Computed values

Compound	Space group	Case	Theory	Remark	Result
ordered Sr0.5Ca0.5TaNO2	Pm	-	r2SCAN	-	ΔEf -2.68 eV per atom
MnCs3H5	I4/mcm	Li_i^0, 36-atom cell	HSE06	-	calculated largest eigenvalue gap in the neighborhood of the Fermi level 2.554 eV; calculated E_gap (HOMO-LUMO) 0.414 eV; net magnetic moment of the simulation cell (spin only) 19 μ_B; largest on-site spin moment 3.767 μ_B
AgInBi	Immm	(001) surface, 11.7 Å film	r²SCAN+SOC	doubtful: it includes the strain energy of another functional's geometry	E_surf 0.52 J m⁻²
Al5InPAs5	Cm	-	r2SCAN	-	directional harmonic mean hole mass ⟨1/mh*⟩⁻¹ 0.264 m₀
Cs5CuSb2	R-3m	-	PBEsol	-	c13 4.45 GPa; c33 36.24 GPa; c44 3.03 GPa; ν_VRH 0.343; polycrystalline longitudinal sound velocity 2.109 km s⁻¹; speed of sound (shear waves, polycrystal) 1.030 km s⁻¹
(110) Bi2SnZn surface	I-42d	6.9 Å film	HSE06	doubtful: it includes the strain energy of another functional's geometry	E_surf 0.38 J m⁻²
LaGaOS2	Pbcm	P substituting for O, 1 in 8	r²SCAN+D3(BJ)	-	net magnetic moment of the simulation cell (spin only) 1 μ_B; largest on-site spin moment 0.329 μ_B
(100) AgLaO surface	P4/nmm	8.0 Å film	r2SCAN	-	VBM depth below vacuum 2.66 eV
(001) MoNaF6 surface	Fm-3m	8.4 Å film	PBEsol	-	net magnetic moment μ 0.12 μ_B/atom
MoRb2KSe4	I-42m	-	HSEsol	-	net magnetic moment μ 0.12 μ_B/atom
Pd2GeO6	-	neutral O vacancy (next to 2 Ge and 1 Pd) in a sheet, 27-atom cell, from the pure elements	HSE06	-	defect formation enthalpy ΔHf 1.96 eV
ordered BaMg0.25Cd0.75	Im-3m	-	r2SCAN	-	incompressibility 20 GPa